Simulation summary

compound  space group  case  functional  remark  result
Sn2GeSi  P-6m2  antimony dopant on a silicon site (Sb_Si), 1/8 substitution  DFT (PBEsol)  doubtful  ΔE_sub 0.3 eV
In2ScAg2Pd  I4/mmm  -  vdW-DF-cx  -  DOS within ~0.4 eV of EF 0.310 states/eV per atom
SrCuCrAs2(100) slab  I-4m2  d_slab = 8.0 Å  r2SCAN meta-GGA  -  surface energy per unit area 0.8 J/m²
AgAuSn2Sb2  Pca21  -  r2SCAN meta-GGA  doubtful: it includes the strain energy of another functional's geometry  formation energy 0.0 eV/atom
Sc2Cu2Si3  P21/m  neutral copper-on-scandium antisite defect (Cu_Sc) (9-fold site), periodic cell with 28 atoms  r2SCAN meta-GGA  -  DOS within ~0.4 eV of EF 0.246 states/eV per atom
Li2TaO3  C2/m  neutral Ta vacancy, 36-atom cell  HSE06 hybrid DFT  -  calculated maximum gap around the Fermi energy 4.803 eV; calculated ε(lowest unoccupied) − ε(highest occupied) 0.000 eV
Pd3Sn4  P-1  -  MACE-MPA-0 (machine-learned potential)  -  cell volume per atom 21 A^3/atom
CaHe2ZrF6  Fm-3m  -  r2SCAN+D3(BJ)-ATM  -  calculated maximum gap around the Fermi energy 7.707 eV; calculated ε(lowest unoccupied) − ε(highest occupied) 7.707 eV
NbMoAl6(010) slab  C2/m  d_slab = 5.8 Å  HSE06 hybrid DFT  doubtful: it includes the strain energy of another functional's geometry  surface energy per unit area 2.0 J/m²
La2Pt4Ga3Al  P-4m2  -  DFT (PBEsol)  -  DOS within ~0.4 eV of EF 0.672 states/eV per atom
Ru2B3C  Fmm2  -  DFT (PBEsol)  doubtful: the cell and its end members may not have kept one structure  alloy formation enthalpy from the Pmmn parent compounds RuB2 and RuC2 130.3 meV/atom
InGa2Al3P6(100) slab  C2  d_slab = 5.9 Å  r2SCAN+D4  doubtful: it includes the strain energy of another functional's geometry  surface energy per unit area 1.1 J/m²
PtAg(010) slab  Pmmn  d_slab = 4.7 Å  rMS-RPBEl  doubtful: it includes the strain energy of another functional's geometry  surface energy per unit area 1.2 J/m²
NiIn3  P42/mnm  (100) surface, 13.5 Å film  GAM  -  DOS within ~0.2 eV of EF 0.519 states/eV per atom
CaY5Se6  C2/m  -  BEEF-vdW  -  DOS within ~0.4 eV of EF 0.454 states/eV per atom
Ir3Rh5  P4/mmm  -  DFT (PBEsol)  without LO-TO splitting  ω_max(Γ) 228 cm-1
TiAgF6  P-1  neutral oxygen interstitial (O_i), relative to the pure elements, supercell of 32 atoms  DFT (PBEsol)  -  energy of formation 1.9 eV
BaSrZn2Sn2  P-3m1  -  PET-OMAD-S (machine-learned potential)  -  second-order elastic constant C44 27.41 GPa; ν_VRH 0.208; polycrystalline longitudinal sound velocity 3.624 km/s; aggregate shear-wave velocity VS 2.201 km/s; elastic Debye temperature θD 236.6 K
φ-AgIn2  -  cobalt dopant on a silver site (Co_Ag), 1/8 substitution  AM05  doubtful: the k-mesh, or the interpolation on it, may be too coarse  DOS within ~0.4 eV of EF 0.423 states/eV per atom
PtPdTe4  -  thin (110)-oriented layer, film thickness ~12 Å, plane indexed on the ordered lattice, S replacing the outermost Te atoms  r2SCAN meta-GGA  -  electron work function 5.0 eV
ordered Cs2Rb0.5K0.5Sb  P-6m2  neutral potassium-on-rubidium antisite defect, 32-atom cell, from the pure elements  HSE06 hybrid DFT  doubtful: it includes the strain energy of another functional's geometry  energy of formation -0.1 eV
TiNi6Zn  P4/mmm  neutral titanium vacancy (V_Ti), periodic cell with 32 atoms  PBEsol+DMFT  -  largest persistent d-electron local moment in the paramagnet 0.245 μ_B; maximum instantaneous local moment of a d shell 1.623 μ_B
TiVAl2  P4/mmm  (110) surface, 3.8 Å film  SevenNet-l3i5 (machine-learned potential)  -  surface energy per unit area 1.7 J/m²
HfFe4Pd  F-43m  neutral hafnium vacancy (V_Hf), periodic cell with 24 atoms  PBEsol+DMFT  -  largest persistent d-electron local moment in the paramagnet 1.852 μ_B; maximum instantaneous local moment of a d shell 2.396 μ_B
Ba2Pt6GaAs  R-3m  -  PET-OMat-S (machine-learned potential)  -  cell volume per atom 23 A^3/atom
CaWO4  I41/a  -  HSE06 hybrid DFT  -  calculated maximum gap around the Fermi energy 5.830 eV; calculated ε(lowest unoccupied) − ε(highest occupied) 5.830 eV
Ga8As7Sb  P3m1  aluminum dopant on a gallium site (Al_Ga) (site 8 of 8), 4.17% Al substitution  r2SCAN meta-GGA  -  cell parameter a 4.035 Å; length of lattice vector c 26.64 Å; average distance from the dopant site to its 4 nearest neighbors 2.514 Å; relative change in volume per atom -0.044 %
hP12-WB2  -  gallium dopant on a boron site (Ga_B) (site 1 of 3), 3.12% Ga substitution  r2SCAN-L  -  DOS within ~0.4 eV of EF 0.279 states/eV per atom
Zr6MnZn5  Immm  -  r2SCAN+rVV10  -  DOS within ~0.4 eV of EF 0.522 states/eV per atom
Ba4IrCuZn2  P-6m2  -  DFT (PBEsol)  -  K0 19 GPa
AgCuIn2Se4(100) slab  I-42m  d_slab = 14.8 Å  r2SCAN+D3(BJ)  -  surface energy per unit area 1.0 J/m²
MgCo6Zn6  Immm  neutral cobalt-on-zinc antisite defect (Co_Zn) (site 2 of 3), periodic cell with 26 atoms  r2SCAN meta-GGA  -  mean outward relaxation of the nearest neighbours around the defect -0.030 Å; largest displacement of a host atom 0.062 Å